Computed values

| formula | case | method | remark | work function [eV] |
|---|---|---|---|---|
| VTe2 | nanosheet | DFT-PBEsol | - | 4.59 |
| CuGaAsCl | sheet, on the lattice of CuScAsCl | DFT-PBE | doubtful | 4.38 |
| ZnAl2S4 | nanosheet | DFT-PBE | doubtful | 6.54 |
| MnPSe3 | sheet | DFT-PBEsol | not the ground state | 4.72 |
| NbWS2Te2 | sheet, +0.5% biaxial strain in its plane | DFT-PBEsol | doubtful | 4.90 |
| PbGeCTe | nanosheet, in-plane strain: -2%, biaxial | DFT-PBEsol | doubtful | 3.13 |
| W2ReMoO8 | nanosheet, in-plane strain: -0.75%, biaxial | DFT-PBEsol | - | 4.84 |
| ZrSnS2Se2 | sheet, -1% biaxial strain in its plane | DFT-PBE | doubtful | 6.14 |
| TaSe2 | nanosheet, -1.5% uniaxial strain along the shortest lattice vector | DFT (LDA) | - | 5.63 |
| TaS2 | sheet, +4% biaxial strain in its plane | DFT-PBE | - | 5.11 |
| TaTe2 | nanosheet | DFT (LDA) | - | 5.14 |
| TaWS2Se2 | nanosheet | DFT-PBE | doubtful | 5.53 |
| MoReSe4 | nanosheet | SCAN | - | 4.48 |
| VSTe | sheet | DFT-PBEsol | doubtful | 4.69 |
| MoReS4 | nanosheet, uniaxial strain of +1% in the sheet plane, transverse to the shortest primitive vector, no Poisson relaxation | DFT-PBE | - | 4.48 |
| MoSnSe4 | sheet | WC | - | 5.23 |